DFT results

Compound & Symmetry & Case & Functional & Remark & Result \\
\hline
additional Ar atom in a-Ta36Si14N50 & - & in one cell, at the most stable site, with nearby atoms N 2.55, N 2.57, N 2.80, N 2.81, Si 2.82, N 2.85, Si 2.89, Ta 3.05, Ta 3.14, Ta 3.25, Ta 3.41, Ta 3.55, Ta 3.74, Ta 3.88 Å away & r2SCAN & a learned potential made the glass & net Bader charge of the argon atom -0.08 e; approximate partial atomic volume of argon 11.9 Å3; max. host atom displacement (N moves most) 0.50 angstrom \\
amorphous-phase MgSiO3 & - & one Ar atom, solute at rest in its lowest-energy site in one amorphous cell, centred 2.47 Å from the nearest atom of the solute-free host, minimum solute–host separation r(Ar–O) = 2.74 Å & r2SCAN+rVV10 & a learned potential made the glass; bonds of the glass change & net Bader charge of the argon atom -0.02 e; maximum displacement d_max of any glass atom 1.39 angstrom; host strain energy 0.21 eV; residual strain energy E_strain after removing the gas 0.10 eV \\
amorphous SiO_x (x = 1.5) in a supercell of composition Si44O66 & - & one Ar atom, at one cell's bottleneck, in a ring of 10 Si and 9 O atoms, centred 2.53 Å from the nearest atom of the undisturbed glass, closest contact Ar to O 2.73 Å, at the transition state & r2SCAN+rVV10 & the glass is a bond-switching model & net Bader charge of the argon atom 0.00 e; maximum displacement d_max of any glass atom 0.22 angstrom; host strain energy 0.16 eV \\
RhSi & Pnma & interstitial Ar, most stable site, Ar takes a site of Si and pushes that atom out, Ar next to 4 Rh and 3 Si, host Si displaced off the lattice sites & r2SCAN & - & Ar Bader charge -0.13 e; V_Bader(Ar) 13.9 Å3 \\